r²SCAN run on Mg4Sc3TiRh4Pt4 [P-42m] finished: theoretical density = 9.669 g cm⁻³, nearest-neighbor distance averaged over all atoms = 2.695 Å, a-axis length = 6.422 Å, c-axis length = 6.129 Å, average distance from Sc to its 14 nearest neighbors = 2.930 Å, average distance from Ti to its 14 nearest neighbors = 2.884 Å